Formula; Space group; System; Method; Remark; Electron affinity [eV]
Sr2SbBr; -; (001) surface slab, ~10 Å thick ({100} of the parent cubic lattice), outermost Sb replaced by As; MS-B86bl; -; 2.0
LaIrCoO6; P312; (11-20) facet, slab thickness = 5.0 Å; HSE06; doubtful; 4.9